DFT results

formula  space group  system  functional  computed smallest direct gap [eV]
Cd2 Mg2 S1 Se1 Te2  Amm2, orthorhombic  -  HSE06  1.971
Cs1 In1 Mo2 O8  P$\bar{3}$m1, trigonal  on the lattice of RbInMo2O8  DD-RSH-CAM  8.308